Simulation summary

When Zr3NiIr2Al3 (No. 189) is calculated with DFT-r2SCAN, the interband ε2 (3 eV) is 17 and the interband ε2 (5 eV) is 10.
When Nd2Ir7 (R-3m) is calculated with DFT-r2SCAN, the interband ε2 (0.5 eV) is 140, the interband ε2 (0.75 eV) is 70, the interband ε2 (1 eV) is 53, the interband ε2 (1.25 eV) is 45, the interband ε2 (1.5 eV) is 42 and the interband ε2 (2 eV) is 31.
When Mg2IrIn (No. 194) is calculated with DFT-r2SCAN, the interband ε2 (0.5 eV) is 56, the interband ε2 (0.75 eV) is 39, the interband ε2 (1 eV) is 23, the interband ε2 (1.25 eV) is 14, the interband ε2 (1.5 eV) is 13 and the interband ε2 (2 eV) is 15.
When inverse perovskite Nd3InN is calculated with DFT-r2SCAN, the interband ε2 (3 eV) is 11 and the interband ε2 (5 eV) is 8.0.
We ran DFT-r2SCAN on Sr3Al2Ge2 (Immm) and found that its interband ε2 (3 eV) is 13 and its interband ε2 (5 eV) is 5.3.
When LaRhIrSnP (No. 129) is calculated with DFT-r2SCAN, the interband ε2 (0.5 eV) is 25, the interband ε2 (0.75 eV) is 21, the interband ε2 (1 eV) is 25, the interband ε2 (1.25 eV) is 26, the interband ε2 (1.5 eV) is 19 and the interband ε2 (2 eV) is 19.
We ran DFT-r2SCAN on Y5Mg4Ru (No. 123) and found that its interband ε2 (3 eV) is 11 and its interband ε2 (5 eV) is 5.3.
When LaPd2SnAs (No. 129) is calculated with DFT-r2SCAN, the interband ε2 (3 eV) is 8.8 and the interband ε2 (5 eV) is 7.3.
We ran DFT-r2SCAN on ScZr2 (No. 191) and found that its interband ε2 (0.5 eV) is 58, its interband ε2 (0.75 eV) is 40, its interband ε2 (1 eV) is 27, its interband ε2 (1.25 eV) is 22, its interband ε2 (1.5 eV) is 24 and its interband ε2 (2 eV) is 22.
When BaMg2Au4Al (R-3m) is calculated with DFT-r2SCAN, the interband ε2 (0.5 eV) is 78, the interband ε2 (0.75 eV) is 43, the interband ε2 (1 eV) is 28, the interband ε2 (1.25 eV) is 22, the interband ε2 (1.5 eV) is 24 and the interband ε2 (2 eV) is 21.
When LaRhGa6 (No. 123) is calculated with DFT-r2SCAN, the interband ε2 (3 eV) is 18 and the interband ε2 (5 eV) is 8.8.
We ran DFT-r2SCAN on Y2Ni2Te (No. 187) and found that its interband ε2 (3 eV) is 15 and its interband ε2 (5 eV) is 7.3.
When ordered IrGa0.2Al0.8 (No. 123) is calculated with DFT-r2SCAN, the interband ε2 (0.5 eV) is 21, the interband ε2 (0.75 eV) is 29, the interband ε2 (1 eV) is 28, the interband ε2 (1.25 eV) is 24, the interband ε2 (1.5 eV) is 20 and the interband ε2 (2 eV) is 14.
When VFeCo2 (No. 123) is calculated with DFT-r2SCAN, the interband ε2 (3 eV) is 28 and the interband ε2 (5 eV) is 6.6.
We ran DFT-r2SCAN on Mg6Pd2Zn (P-3m1) and found that its interband ε2 (3 eV) is 6.3 and its interband ε2 (5 eV) is 2.9.
We ran DFT-r2SCAN on Ba8PdPt2In (P2/m) and found that its interband ε2 (0.5 eV) is 24, its interband ε2 (0.75 eV) is 25, its interband ε2 (1 eV) is 25, its interband ε2 (1.25 eV) is 20, its interband ε2 (1.5 eV) is 17 and its interband ε2 (2 eV) is 9.0.
We ran DFT-r2SCAN on Pt9AgGa2 (No. 123) and found that its interband ε2 (0.5 eV) is 72, its interband ε2 (0.75 eV) is 59, its interband ε2 (1 eV) is 44, its interband ε2 (1.25 eV) is 34, its interband ε2 (1.5 eV) is 31 and its interband ε2 (2 eV) is 31.
We ran DFT-r2SCAN on TaNi2Au (I-4m2) and found that its interband ε2 (3 eV) is 30 and its interband ε2 (5 eV) is 6.9.
We ran DFT-r2SCAN on V2WMn (No. 216) and found that its interband ε2 (3 eV) is 22 and its interband ε2 (5 eV) is 17.
We ran DFT-r2SCAN on Ca4MgZn2 (R-3m) and found that its interband ε2 (0.5 eV) is 128, its interband ε2 (0.75 eV) is 46, its interband ε2 (1 eV) is 25, its interband ε2 (1.25 eV) is 17, its interband ε2 (1.5 eV) is 10 and its interband ε2 (2 eV) is 6.1.
We ran DFT-r2SCAN on ordered ZrCuSn0.5Si0.5As (No. 115) and found that its interband ε2 (3 eV) is 17 and its interband ε2 (5 eV) is 12.
We ran DFT-r2SCAN on Zr3Se4 (Cmmm) and found that its interband ε2 (0.5 eV) is 23, its interband ε2 (0.75 eV) is 20, its interband ε2 (1 eV) is 38, its interband ε2 (1.25 eV) is 17, its interband ε2 (1.5 eV) is 8.8 and its interband ε2 (2 eV) is 4.0.
When SrRhZn3 (P4/nmm) is calculated with DFT-r2SCAN, the interband ε2 (0.5 eV) is 17, the interband ε2 (0.75 eV) is 9.9, the interband ε2 (1 eV) is 14, the interband ε2 (1.25 eV) is 24, the interband ε2 (1.5 eV) is 23 and the interband ε2 (2 eV) is 22.
When ScNiIn2 (No. 139) is calculated with DFT-r2SCAN, the interband ε2 (3 eV) is 15 and the interband ε2 (5 eV) is 7.5.
When ordered ScGa0.2Al0.8 (No. 123) is calculated with DFT-r2SCAN, the interband ε2 (0.5 eV) is 9.9, the interband ε2 (0.75 eV) is 16, the interband ε2 (1 eV) is 18, the interband ε2 (1.25 eV) is 26, the interband ε2 (1.5 eV) is 38 and the interband ε2 (2 eV) is 30.
We ran DFT-r2SCAN on Ca2IrZn3 (No. 166) and found that its interband ε2 (3 eV) is 9.1 and its interband ε2 (5 eV) is 4.0.
When ScNbAs (No. 62) is calculated with DFT-r2SCAN, the interband ε2 (0.5 eV) is 22, the interband ε2 (0.75 eV) is 33, the interband ε2 (1 eV) is 25, the interband ε2 (1.25 eV) is 24, the interband ε2 (1.5 eV) is 23 and the interband ε2 (2 eV) is 22.
We ran DFT-r2SCAN on PuGa2 (No. 191) and found that its interband ε2 (3 eV) is 15 and its interband ε2 (5 eV) is 11.
When PdNb4S8 (No. 194) is calculated with DFT-r2SCAN, the interband ε2 (3 eV) is 12 and the interband ε2 (5 eV) is 11.
We ran DFT-r2SCAN on Sc2Ru5GeB2 (No. 127) and found that its interband ε2 (0.5 eV) is 80, its interband ε2 (0.75 eV) is 46, its interband ε2 (1 eV) is 31, its interband ε2 (1.25 eV) is 19, its interband ε2 (1.5 eV) is 13 and its interband ε2 (2 eV) is 13.
We ran DFT-r2SCAN on Hf2Pd (No. 227) and found that its interband ε2 (0.5 eV) is 74, its interband ε2 (0.75 eV) is 42, its interband ε2 (1 eV) is 30, its interband ε2 (1.25 eV) is 27, its interband ε2 (1.5 eV) is 19 and its interband ε2 (2 eV) is 18.
We ran DFT-r2SCAN on Sc2W4Si5 (No. 72) and found that its interband ε2 (3 eV) is 18 and its interband ε2 (5 eV) is 12.